Computed values

We ran PBEsol on HSE06 geometries on a Fe–In defect pair (Fe_Ga–In_Ga) in wurtzite GaN (space group No. 186) (charge 0, spin 5/2, about Cs symmetry, nucleus: Ga with 4 N at 1.94 to 1.95 Å, 3.24 Å from the atom with the most spin, mean of 2 alike) (remark: the isotropic part lacks core polarization) and found that its A_iso(⁶⁹Ga) is 9.99 MHz and its ⁶⁹Ga anisotropic hyperfine parameter b (A∥ = a + 2b) is 1.13 MHz.